Simulation summary

PtRhWV (Pmmm) was studied in r2SCAN, where its average Bader volume per V atom equals 9.4 Å³, its average Bader volume per W atom equals 14.4 Å³, its average Bader volume per Rh atom equals 15.4 Å³ and its average Bader volume per Pt atom equals 18.0 Å³. Within r2SCAN, Ga2Au8Ca (C2/m) is found to have a bare conduction-electron plasma energy Ep of 5.35 eV, a lowest unscreened intraband plasma energy over electric-field directions of 4.88 eV, a −Re(ε)/Im(ε) at a wavelength of 633 nm of 0.82, a solar absorptance at zero transmittance of 27 %, a T_lum (film thickness 10 nm) of 22 % and a hyperbolic bandwidth of 0.00 eV. Within r2SCAN, SrBaB2O5 (P21/c) is found to have a mean atomic volume of 14.7 A^3/atom. Within r2SCAN+rVV10, AgTlB2Br8 (R-3) is found to have an ab-plane hole mass of 2.8 m_e and a mh* (∥ c) of 13 m_e.